First-principles data

GAM gives a neutral Sn vacancy defect (VSn) in NiSnTe4 (P2/m, monoclinic) (24-atom supercell, referenced to the pure elements) (remark: doubtful: it includes the strain energy of another functional's geometry) an E_form of -0.24 eV. DFT (PBEsol) predicts that a neutral As vacancy defect (VAs) in Ag3As2CsRb2 (R-3m, rhombohedral) (32-atom supercell) (remark: doubtful) has a M_tot per cell of 0.250 μB and a maximum site-projected spin moment of 0.010 μB. DFT (PBEsol) gives a Mn-for-Cr substitution (MnCr) in Cr2PdTe4 (I41/amd, tetragonal) (1/8 substitution) a substitution energy of -0.25 eV. r2SCAN meta-GGA gives the (100) surface of CuAsSe (Pnma) (17.4 Å film) a mean NN distance of 2.351 Å, a height difference between the highest and lowest nuclei in the film of 15.78 Å and a minimum atomic pair distance r_min of 2.311 Å. SCAN+rVV10 predicts that a Se-for-Br substitution (SeBr) in ordered YOBr0.5I0.5 (P4mm, tetragonal) (1/4 substitution) has a M_tot per cell of 1 μB. r2SCAN meta-GGA predicts that Mn3Al10 (P63/mmc) has an enthalpy of formation of -0.22 eV/atom. DFT (PBEsol) predicts that Cu3In2Pd4 (C2/m, monoclinic) has an isotropic aggregate VS of 1.975 km/s and a Debye characteristic temperature from elastic data of 271.3 K. r2SCAN meta-GGA gives ordered AlP0.5As0.5(11-20) (R-3m, rhombohedral) (film thickness 5.4 Å) a DOS near EF (about ±0.2 eV) of 0.263 states/eV per atom. PET-MAD-S 1.6 (machine-learned potential) gives the (101) surface of Y4ScS4 (I4/m) (9.1 Å film) a surface energy per unit area of 1.24 J/m². r2SCAN+SOC predicts that GaHf2N (R-3m, rhombohedral) (remark: doubtful: it includes the strain energy of another functional's geometry) has an enthalpy of formation of -1.16 eV/atom. vdW-DF-C09 gives IrO8V2W(0 1 0) (Imm2, orthorhombic) (film thickness 9.9 Å) an electron work function of 5.12 eV. DFT (PBEsol) gives ZrTaCo3Ni (R3m) an enthalpy of formation of -0.29 eV/atom.